Simulation summary

Formula & Space group & Case & Method & Result & experimental value \\
\hline
PbGa2ZnO6 & P-6m2 & - & PBE & crystallographic density Dx 6.750 g/cm³; mean distance to the closest neighbouring atom 2.063 Å; lattice parameter a 3.476 Å; c 11.94 Å; average distance from the Ga site to its 7 nearest neighbors 2.269 Å & - \\
Zr2CB & P4/mmm & - & PBEsol & crystallographic density Dx 6.328 g/cm³; mean distance to the closest neighbouring atom 2.378 Å; lattice parameter a 3.366 Å; c 4.756 Å; average distance from the B site to its 6 nearest neighbors 2.379 Å & - \\
FeRbBr4 & P4/mmm & - & PBEsol & crystallographic density Dx 3.750 g/cm³; mean distance to the closest neighbouring atom 2.717 Å; lattice parameter a 4.994 Å; c 8.185 Å; first-shell ⟨d⟩ at the Br site 2.490 Å & - \\
CsRbHfI6 & F-43m & - & PBEsol & crystallographic density Dx 5.076 g/cm³; mean distance to the closest neighbouring atom 3.104 Å; lattice parameter a 11.49 Å; average distance from the Hf site to its 6 nearest neighbors 2.830 Å & - \\
ScNi & Pm-3m & - & r2SCAN & crystallographic density Dx 5.498 g/cm³; mean distance to the closest neighbouring atom 2.729 Å; lattice parameter a 3.152 Å; average distance from the Sc site to its 8 nearest neighbors 2.729 Å & a = 3.171 Å (CsCl type) \\
NiS & Fm-3m & - & PBE & crystallographic density Dx 5.660 g/cm³; mean distance to the closest neighbouring atom 2.370 Å; lattice parameter a 4.740 Å; average distance from the S site to its 6 nearest neighbors 2.370 Å & NiS (rhombohedral, R3m): density 5.5 g/cm³ \\
In4SbP3 & P-43m & - & LDA & crystallographic density Dx 5.225 g/cm³; mean distance to the closest neighbouring atom 2.573 Å; lattice parameter a 5.983 Å; average distance from the P site to its 4 nearest neighbors 2.552 Å & - \\
AlRuBi2O6 & Fm-3m & - & PBEsol & crystallographic density Dx 9.389 g/cm³; mean distance to the closest neighbouring atom 2.052 Å; lattice parameter a 7.687 Å; average distance from the Ru site to its 6 nearest neighbors 1.969 Å & - \\
GaAuSSe & Cm & - & PBE+D3(BJ) & crystallographic density Dx 7.336 g/cm³; mean distance to the closest neighbouring atom 2.412 Å; lattice parameter a 10.35 Å; unit-cell parameter b 4.339 Å; c 3.840 Å; conventional unit cell angle β 97.45 ° & - \\
InB5N6 & P3m1 & - & PBE & crystallographic density Dx 4.684 g/cm³; mean distance to the closest neighbouring atom 1.633 Å; lattice parameter a 2.603 Å; c 15.28 Å; average distance from the In site to its 4 nearest neighbors 2.526 Å & - \\
HfLi2O3 & C2/m & - & PBEsol & crystallographic density Dx 6.664 g/cm³; mean distance to the closest neighbouring atom 2.094 Å; lattice parameter a 5.348 Å; unit-cell parameter b 9.194 Å; c 5.203 Å; conventional unit cell angle β 110.5 ° & HfLi2O3 (Cc): density 6.54 g/cm³ (directly measured, not X-ray density) \\
In3Al2BP6 & Cm & - & PBE & crystallographic density Dx 3.799 g/cm³; mean distance to the closest neighbouring atom 2.298 Å; lattice parameter a 20.68 Å; unit-cell parameter b 3.906 Å; c 6.441 Å; conventional unit cell angle β 90.11 ° & - \\
MgSn3O4 & Cm & at 5 GPa & PBEsol & crystallographic density Dx 6.107 g/cm³; mean distance to the closest neighbouring atom 2.035 Å; average distance from the Sn site to its 4 nearest neighbors 2.323 Å & - \\
rutile NbO2 & - & - & PBEsol & crystallographic density Dx 5.968 g/cm³; mean distance to the closest neighbouring atom 2.008 Å; lattice parameter a 4.910 Å; c 2.884 Å; average distance from the Nb site to its 6 nearest neighbors 2.039 Å & density 5.9 g/cm³ (rutile type), a = 4.84, c = 2.99 Å (rutile type, powder) \\
VKSe2 & R3m & - & PBEsol & crystallographic density Dx 4.489 g/cm³; mean distance to the closest neighbouring atom 2.721 Å; lattice parameter a 3.777 Å; c 22.27 Å; average distance from the V site to its 6 nearest neighbors 2.569 Å & - \\
WZrS2Te2 & P-6m2 & - & rVV10 & crystallographic density Dx 7.040 g/cm³; mean distance to the closest neighbouring atom 2.726 Å; lattice parameter a 3.376 Å; c 14.20 Å; average distance from the Zr site to its 6 nearest neighbors 2.973 Å & - \\